First-principles data

| Compound | Symmetry | Case | Functional | Remark | Result |
|---|---|---|---|---|---|
| nitrogen on the oxygen site near the interface of SiO2 on polar-face GaN | - | interface 1 between GaN (Ga face, (0001)) and amorphous SiO2, 1.3 Å into the SiO2, mixed site with 1 Ga and 1 Si neighbours | DFT-r2SCAN | one site in one model; a metastable level in HSE06; includes a wider rearrangement of the stack; not converged with the cell's size; the same calculation in HSE06 missed its lab check | transition level above valence band of GaN (+3/+2) 0.88 eV |
| Si(110) surface with each topmost Si atom bonded to one H atom | - | etch step (*Si)Si(OH)3 + H2O(g) + NH3(g) → *SiH + NH3(g) + Si(OH)4(g) (H2O breaking the last Si-Si back bond, with NH3 as the proton's relay; once the site has reacted with 2 H2O), computational cell spanning 1.25 nm² in the surface plane | HSE06-D3(BJ)//r²SCAN+rVV10 with a CCSD(T) cluster correction | r2SCAN+rVV10 missed its lab check on barriers; a higher saddle may lie on the way; the saddle covers only a later part of the step | activation barrier (from the start of the path) 0.83 eV; transition-state energy (relative to the separated reactants) -0.79 eV |
| interstitial O near the interface of SiO2 on 4H-SiC(1-100) | - | 1.8 Å into the 4H-SiC from interface 2, bonded to 1 C + 1 Si at charge +2, bonded to 3 Si at charge -2 | DFT-HSE06 | one site in one model; one charge is only metastable; includes a wider rearrangement of the stack; the defect moves or rebonds away from this site; this method missed its lab check | transition level above valence band of 4H-SiC (0/-2) 3.56 eV; transition level below conduction band of 4H-SiC (0/-2) -0.43 eV; transition level above valence band of amorphous SiO2 (0/-2) 6.06 eV; transition level below conduction band of amorphous SiO2 (0/-2) 1.42 eV |
| parallel bilayer of H-WTe2 on ZrS2 in AbC AbA stacking | - | stacking written from the bottom layer up, anion sites capitalized, lattice mismatch fully accommodated by strain | rev-vdW-DF2 | not checked against measurements; rough, as the gap is nearly or fully closed | valence band maximum relative to the vacuum above -4.968 eV; conduction band minimum relative to the vacuum above -4.990 eV |
| indium zinc oxide (amorphous, 1 In per 5 Zn) | - | O atom (bonded to 2 In and 2 Zn at 1.94 to 2.19 Å), defect-free quenched configuration #3 | HSE06 on r²SCAN geometries | such values missed their lab check; a learned potential made the glass | quadrupole coupling C_Q of ¹⁷O 2.21 MHz |
| reaction 2 CoCp(CO)2(g) + 1/2 Si2Cl6(g) + 5/2 H2(g) → Co2Si(s) + 2 CpH(g) + 4 CO(g) + 3 HCl(g) | - | - | r²SCAN+rVV10//rev-vdW-DF2 | this method missed its lab check, putting depositions too far uphill | electronic reaction energy 4.59 eV; reaction free energy with each gas at 1 bar (200 °C) 1.57 eV; reaction free energy with each gas at 1 bar (300 °C) 0.97 eV; reaction free energy with each gas at 1 bar (400 °C) 0.38 eV |
| AlN(0001), with three F for every four top Al atoms | - | Hf atom (bonded to 4 N, and to 2 F of the surface) of intact adsorbed Hf(NMe2)4, coverage 1.00 per nm² | HSE06 ΔSCF on r²SCAN+rVV10 geometries | its lab check passed, but had no case like this; the slab has an unscreened polarization field; partly dissociated, with a bond stretched by over 18%; the slab's own field lowers the top's lines by roughly 0.55 eV against the substrate's; its calibration, in a metal, may not carry over; a bond of the surface opens; less sure for a transition metal in a compound | core-level Hf 4f7/2 binding energy (from the vacuum level of the adsorbate-free surface, calibrated to one measured line) 22.26 eV |
| wurtzite BeO | P63mc | interstitial Cr | DFT-r2SCAN | - | distance from the Cr atom to its nearest neighbour, Be (charge -4) 2.02 Å |
| baddeleyite-type hafnia | - | La-W pair (La_Hf–W_Hf), charge +1, atom: O with 1 W at 1.89 Å and 2 Hf at 2.21 to 2.24 Å, 1.9 Å from the defect | PBEsol ΔSCF on r²SCAN geometries | such values missed their lab check | core-level O 1s binding-energy shift (relative to the same site in the perfect crystal) 1.00 eV; core-level O 1s binding-energy shift (relative to the mean over O's sites in the perfect crystal) 0.76 eV |
| low-cristobalite SiO2 (101) facet terminated by single silanols at 4.9/nm² | - | Cl atom (in Cl3HMoO2; bonded to Mo) of the adsorbed product of the step O-MoCl4* + H2O2 → O-MoCl3(OOH)* + HCl (earlier: MoCl5 binds at O-H and loses Cl as HCl), coverage 0.61 × 10¹⁴ cm⁻² | r²SCAN+rVV10 | the product may have lower forms | bond length Cl-Mo 2.26 Å; height above the adsorbate-free surface's top heavy atom 2.7 Å |
| gas-phase reaction MoCp2 + SiF(OH)(OSiH3)2 → MoH(OSiF(OSiH3)2)Cp2 | - | second reactant: a molecular model of a silanol beside a fluoride; surface modeled: silica | transition-state theory with Eckart tunneling on ωB97M-V//ωB97X-D3(BJ) | not checked against measurements; needs a change of spin, so may be far slower; another path, which needs no crossing of spins, may set the rate | log10 of the rate constant in cm³ molecule⁻¹ s⁻¹ (100 °C, singlet path, high-pressure limit) -21.1; log10 of the rate constant in cm³ molecule⁻¹ s⁻¹ (200 °C, singlet path, high-pressure limit) -20.4; log10 of the rate constant in cm³ molecule⁻¹ s⁻¹ (300 °C, singlet path, high-pressure limit) -19.8; log10 of the rate constant in cm³ molecule⁻¹ s⁻¹ (400 °C, singlet path, high-pressure limit) -19.4 |
| bare GaAs(110) | - | F atom (bonded to B; F-B 1.38 Å; one of 2 alike) of intact adsorbed BF3, coverage 0.74 per nm² | HSE06 ΔSCF on r²SCAN+rVV10 geometries | not checked against measurements | core-level F 1s binding-energy shift (relative to F bonded to B in gaseous BF3) -3.97 eV |
| amorphous In-Ga-Zn oxide (In:Ga:Zn = 1:1:4) | - | Zn atom (bonded to 4 O; 3.93 Å from the defect) at interstitial H (charge +1; as a hydroxyl; nearest metals Zn at 2.4 Å, Zn at 2.5 Å, Zn at 2.5 Å, Zn at 2.7 Å and In at 3.2 Å) | HSE06 on r²SCAN geometries | such values missed their lab check; a learned potential made the glass | quadrupole coupling C_Q of ⁶⁷Zn 25.5 MHz |
| CH3CH2OH* → CH3CH2O* + H* step on the (0001) facet of Ru precovered with 1.3 COD per nm² | - | 1.59 nm² cell, cod: 1,5-cyclooctadiene | r²SCAN+rVV10//rev-vdW-DF2 | the same calculation in rev-vdW-DF2 missed its lab check on clean surfaces' barriers; any barrier to entering the layer is left out | energy of the transition state relative to the gas-phase reactant -0.21 eV |
| indium zinc oxide (amorphous, 1 In per 2 Zn) | - | In atom (neighbours O at 2.07, 2.08, 2.10 and 2.13 Å; nearest metal Zn at 3.12 Å; 2.37 Å from the defect) at an O vacancy with one H 2.4 Å away (charge 0; as H on metal; the missing O was bonded to 2 In and 1 Zn; the metals nearest to the vacant site are In at 1.8 Å, Zn at 1.8 Å, In at 2.4 Å, In at 3.1 Å and Zn at 3.7 Å) | HSE06 on r²SCAN geometries | a learned potential made the glass; this form is never the stable one in HSE06 | net s spin on the atom (in its PAW sphere) 0.002 electrons; net p spin on the atom (in its PAW sphere) 0.001 electrons; net d spin on the atom (in its PAW sphere) 0.001 electrons |
| gaseous CH3CF3 | - | name: 1,1,1-trifluoroethane | binary-encounter-Bethe (BEB) theory on G0W0 levels//ωB97X-D3(BJ) | this method missed its lab check | peak total electron-impact ionization cross section 7.69 Å² |
| β-Si3N4(10-10) with 4.5 NH2/nm² and 4.5 NH/nm² | - | band of the Hf-Cl stretch of Cl bonded to Hf (mixed with the wag of NH2 bonded to Si; the higher in wavenumber of 2 such; 2 modes per cell) at the reacting site after the step N-H* + HfCl4 → N-HfCl3* + HCl, cell covering 1.3 square nanometres | r²SCAN+rVV10 | the product may have lower forms; less sure, as it couples to atoms that were held | share of the named motion in the band 46 % |
| hydroxyl-covered hexagonal La2O3(0001) bearing 10.0 OH groups per square nanometer | - | N atom (in C6H18N3Ta; bonded to 2 C and Ta; N-C 1.44 Å, N-Ta 2.08 Å; one of 2 alike) of the adsorbed product of the step O-H* + O-Ta(NMe2)4* → (O)2Ta(NMe2)3* + HNMe2 (earlier: Ta(NMe2)5 binds at O-H and loses NMe2 as HNMe2), coverage 0.83 × 10¹⁴ cm⁻² | HSE06 ΔSCF on r²SCAN+rVV10 geometries | not checked against measurements; one of several forms of this termination; the surface is metastable, as it has a lower form; the product may have lower forms; a little less sure, as it converged slowly | core-level N 1s binding-energy shift (relative to N bonded to 2 C and Ta in gaseous Ta(NMe2)5, a mean over 5 such atoms) -2.14 eV |
| MgCl2 layer stacked antiparallel on GaS and sliding from the AbbA BaC to the AbbA CbA configuration | - | stacking written from the bottom layer up, anion sites capitalized, lattice mismatch fully accommodated by strain | DFT (LDA) | not checked against measurements | peak interlayer shear stress (out of AbbA BaC stacking) 229 MPa |
| bare (110) surface of RuAl | - | ordered monolayer of the phosphonic acid C10H6F17O3P (R-PO(OH)2 → RPO3H* + ½ H2, R = 1H,1H,2H,2H-perfluorodecyl), molecular coverage 2.66 nm⁻², 1 per periodic cell | BEEF-vdW on rev-vdW-DF2 geometries | this kind of calculation missed its lab check; r2SCAN+rVV10's magnetism here may be an artefact; such changes were mostly too negative | change in work function on coating -0.64 eV |
| migration of H atoms through the bulk iridium lattice | - | - | DFT-r2SCAN | this method missed its lab check | activation energy including any defect formation 0.30 eV |
| hafnon (hafnium silicate) | - | Ti-vacancy pair (Ti_Hf–V_Si), charge -3, spin 1/2, about Cs symmetry, nucleus: Hf with 8 O at 2.05 to 2.27 Å, 2.05 Å from the atom with the most spin | DFT-HSE06 | the isotropic part lacks core polarization | principal ¹⁷⁷Hf hyperfine value (smallest in size) -4.74 MHz; principal ¹⁷⁷Hf hyperfine value (middle in size) -12.1 MHz; principal ¹⁷⁷Hf hyperfine value (largest in size) -12.4 MHz |
| zinc-blende InP | F-43m | Si on In's site next to a vacancy of P, charge +1, Cs symmetry, local vibrational mode: the 2nd highest of 5 | RPBE at r²SCAN's lattice | - | harmonic wavenumber (64-site cell, one k-point) 431 cm-1 |
| porous organosilicate glass (SiCOH) with a CH3:Si ratio of 2:3 (Si27C18O45H54 model) | - | reaction Si-CH3 + HBr → Si-Br + CH4 of one molecule with one Si-CH3 bond, attack on Si bonded to 3 O and 1 C, cleaving one 1.84 Å bond to C that carries 3 H and 1 Si, at 111°, 111° and 112° to that bond, site chosen for low TS energy | PBE0-D3(BJ) on r²SCAN+rVV10 geometries | barely checked against measurements; the glass is a bond-switching model; probably about 0.2 eV too low, to judge by coupled cluster on molecules | transition-state energy (relative to the free gas and the empty glass) 1.28 eV; activation barrier (from the molecule's lowest state beside the bond) 1.73 eV |